formula  symmetry  case  functional  remark  electron affinity [eV]
rhombohedral HfCaO3 (11-20)  R-3  11.0 Å film  r²SCAN  -  1.87
Bi3InSb2Te9  -  sheet  LDA  doubtful  4.55
orthorhombic GeSiO4 (010)  Cmmm  15.3 Å film  TASK  -  3.97
monoclinic Ga2In2Se5Te  Cm  freestanding sheet, 2 layers  r2SCAN+D3(BJ)  doubtful  5.93
orthorhombic BiPbO2Cl (110)  Cmcm  10.2 Å film  r²SCAN  -  2.79
InGa3Al2N6  C2  (100) surface, 9.6 Å film  r2SCAN+D3(BJ)  -  3.98
tetragonal CaKAs (100)  P4/nmm  12.7 Å film  TASK  -  0.52
Tl5InS4  C2/m  sheet, 1 layer  LDA  -  4.22
Al5NAs4  Cm  (010) surface, 7.7 Å film  HSE06  -  3.83
hexagonal AlBa3N3 (0001)  P6_3/m  11.1 Å film  TM  -  2.35
monoclinic Al2SrBa2As4 (010)  C2/m  6.2 Å film  HSE06  -  2.68
Bi2O2Se  C2/c  (100) surface, 8.3 Å film  vdW-DF2  -  2.89
monoclinic Cd5MgTe6 (010)  Cm  20.6 Å film  GGA-PBEsol  -  4.13
PbCd3Se2Te2  Amm2  (010) surface, 5.0 Å film  r²SCAN  -  4.19
monoclinic Mo2Se3Te  P2/m  freestanding sheet, 2 layers  EV93  -  3.14
KF  Pm-3m  (110) surface, 13.5 Å film  LDA  -  0.91
monoclinic Pt3HfS8  C2/m  freestanding sheet, 2 layers  HSE06+D3  -  4.91
monoclinic GaFrS2 (001)  C2/c  10.9 Å film  TASK  -  1.20
CsAuF6  R-3  (11-20) surface, 8.0 Å film  HSE06  -  5.67
orthorhombic HfAs (001)  Cmcm  4.4 Å film  r2SCAN+SOC  -  4.16
rhombohedral CsClF6 (11-20)  R-3m  5.7 Å film  PBEsol+D3  -  4.22
orthorhombic TlO4Br (001)  Pnma  11.4 Å film  GGA-PBEsol  -  4.65
Rb2Au2SeTe  Amm2  (010) surface, 14.0 Å film  LDA  doubtful: the cells may differ in a second way, such as a distortion that only some of them made, so their differences needn't come from the stated change  3.08
Pt2SSe3  Cm  sheet, 2 layers  r2SCAN+D3(BJ)  doubtful  4.93
orthorhombic Hg3STe2 (100)  Imm2  4.5 Å film  optPBE-vdW  -  4.30
monoclinic AlGa4InSb6 (010)  Cm  19.6 Å film  BLYP  -  3.74
monoclinic Ga2MgGeO6 (010)  C2/c  10.4 Å film  HSEsol  -  5.09
tetragonal AlBN2 (100)  P-4m2  7.0 Å film  HSE06  -  2.84
anti-K2NiF4-type K4OBr2 (100)  -  5.1 Å film  vdW-DF2  -  2.33
orthorhombic PtGeS (100)  Pca2_1  8.8 Å film  N12-SX  -  4.38
Sc2Se3  -  scandium-site lead in a sheet, 1 in 14  HISS  doubtful  6.09
monoclinic ZnBe2Te3 (010)  Cc  12.2 Å film  r²SCAN  -  3.19